DFT results

We ran hybrid DFT (HSE06) on In4Sn4BiSb3 (space group P3m1) (remark: doubtful: it includes the strain energy of another functional's geometry) and found that its ΔH_mix relative to InSnSb (P3m1) and InSnBi (P3m1) is 1.234 meV per atom.